* Ti3SnN (space group Pm-3m): DFT (PBE) E_f -0.87 eV atom⁻¹